Calculations on the (100) surface of SrZn3 (space group Pmmn) (10.7 Å film) with HISS (remark: doubtful: it includes the strain energy of another functional's geometry) yield a surface energy of 0.83 J/m2.
With PET-OMat-S (machine-learned potential), we obtain for a (101)-oriented surface of Ir₃Ge (space group I4/mcm, #140) (t_film = 4.4 Å) a surface energy of 1.76 J/m2.
With PET-OMat-S (machine-learned potential), we obtain for a (11-20)-oriented surface of InAuTi₄C₂ (space group P-6m2, #187) (t_film = 4.6 Å) a surface energy of 2.00 J/m2.
With PET-OMat-S (machine-learned potential), we obtain for a (110)-oriented surface of NiLaGe₂ (space group Pnma, #62) (t_film = 9.0 Å) a surface energy of 0.97 J/m2.
Calculations on the (010) surface of FeCoNi3 (space group Cmcm) (17.3 Å film) with WC (remark: doubtful: it includes the strain energy of another functional's geometry) yield a surface energy of 2.77 J/m2.
Calculations on a (11-20)-oriented surface of Sn₂Ni₃Zr₂ (space group R3m, #160) (t_film = 8.7 Å) with r2SCAN meta-GGA yield a surface energy of 1.69 J/m2.
With r2SCAN meta-GGA, we obtain for a (11-20)-oriented surface of WZnN₂ (space group P6₃/mmc, #194) (t_film = 5.8 Å) a surface energy of 2.72 J/m2.
With HSE06 hybrid DFT, we obtain for the (100) surface of KPdH (space group Cmcm) (8.2 Å film) a surface energy of 0.31 J/m2.
With GGA-PBEsol, we obtain for the (10-11) surface of Mg8Ag6Sn (space group R-3) (12.8 Å film) a surface energy of 0.99 J/m2.
With DFT-LDA, we obtain for the (100) surface of CuGe2As3 (space group Imm2) (7.9 Å film) (remark: doubtful: it includes the strain energy of another functional's geometry) a surface energy of 0.81 J/m2.
With optB86b-vdW, we obtain for the (0001) surface of Ni3Sn4 (space group R-3m) (8.7 Å film) (remark: doubtful: it includes the strain energy of another functional's geometry) a surface energy of 0.94 J/m2.
With HSE06 hybrid DFT, we obtain for a (010)-oriented surface of Zr₂MnIn₂S₆ (space group C2/m, #12) (t_film = 10.9 Å) (remark: not the ground state) a surface energy of 0.70 J/m2.
Calculations on a (110)-oriented surface of ordered CoGa₀.₅Al₀.₅ (space group Fm-3m, #225) (t_film = 4.0 Å) with r2SCAN meta-GGA (remark: doubtful: it includes the strain energy of another functional's geometry) yield a surface energy of 1.93 J/m2.
Calculations on a (010)-oriented surface of Sn₄NiPd (space group P2₁/c, #14) (t_film = 3.5 Å) with GGA-PBEsol yield a surface energy of 0.86 J/m2.
Calculations on a (100)-oriented surface of Ag₂Au₂La (space group I4/mmm, #139) (t_film = 4.0 Å) with HSE06 hybrid DFT (remark: doubtful: it includes the strain energy of another functional's geometry) yield a surface energy of 0.98 J/m2.
With HSE03, we obtain for a (100)-oriented surface of Bi₃InTe₄ (space group I4/mmm, #139) (t_film = 9.6 Å) (remark: doubtful: it includes the strain energy of another functional's geometry) a surface energy of 0.17 J/m2.
With GGA-PBEsol, we obtain for a (010)-oriented surface of CdK₂O₂ (space group Pbcn, #60) (t_film = 6.1 Å) a surface energy of 0.64 J/m2.
With r2SCAN+D3(BJ)-ATM, we obtain for the (110) surface of NbRhAl2 (space group P4/mmm) (4.1 Å film) a surface energy of 2.10 J/m2.
Calculations on a (110)-oriented surface of InFeHf₂ (space group P4/mmm, #123) (t_film = 8.6 Å) with HISS (remark: doubtful: it includes the strain energy of another functional's geometry) yield a surface energy of 1.83 J/m2.
With r2SCAN+SOC, we obtain for a (11-20)-oriented surface of AlGa₃N₂P₂ (space group R3m, #160) (t_film = 8.8 Å) (remark: doubtful: it includes the strain energy of another functional's geometry) a surface energy of 0.54 J/m2.
Calculations on the (10-10) surface of Ti3Ni3Ge2Si (space group P-62m) (16.0 Å film) with DFT-LDA (remark: doubtful: it includes the strain energy of another functional's geometry) yield a surface energy of 2.68 J/m2.
Calculations on a (001)-oriented surface of CuPd₃Fe (space group Cmcm, #63) (t_film = 3.9 Å) with HSE06 hybrid DFT (remark: doubtful: it includes the strain energy of another functional's geometry) yield a surface energy of 1.58 J/m2.
With r2SCAN meta-GGA, we obtain for a (10-11)-oriented surface of InScO (space group R-3m, #166) (t_film = 8.9 Å) a surface energy of 0.82 J/m2.
Calculations on the (110) surface of YPd2Ga (space group Pnma) (7.6 Å film) with HSE06 hybrid DFT (remark: doubtful: it includes the strain energy of another functional's geometry) yield a surface energy of 1.28 J/m2.
With r2SCAN meta-GGA, we obtain for a (110)-oriented surface of Ge₂SnTe₄ (space group C2/m, #12) (t_film = 7.7 Å) a surface energy of 0.21 J/m2.
Calculations on the (11-20) surface of Li2UN2 (space group P-3m1) (6.9 Å film) with PET-OMat-S (machine-learned potential) yield a surface energy of 1.02 J/m2.
With PET-OMAD-S (machine-learned potential), we obtain for a (11-20)-oriented surface of Mo₂Zr₂C₃ (space group R3m, #160) (t_film = 4.7 Å) a surface energy of 2.71 J/m2.
With r2SCAN meta-GGA, we obtain for the (101) surface of MgZrN2 (space group I41/amd) (4.0 Å film) a surface energy of 1.49 J/m2.
With AM05, we obtain for the (110) surface of YScAgZn (space group F-43m) (7.3 Å film) (remark: doubtful: it includes the strain energy of another functional's geometry) a surface energy of 1.37 J/m2.
With MACE-MPA-0 (machine-learned potential), we obtain for the (001) surface of Mn2Pt6Ni (space group Fmmm) (11.6 Å film) (remark: not the ground state) a surface energy of 1.94 J/m2.
Calculations on a (010)-oriented surface of Al₅P₂As₂Sb (space group Cm, #8) (t_film = 8.0 Å) with SCAN (remark: doubtful: it includes the strain energy of another functional's geometry) yield a surface energy of 0.84 J/m2.
Calculations on the (110) surface of TiPt2Cu (space group P4/mmm) (4.6 Å film) with GGA-PBEsol yield a surface energy of 1.64 J/m2.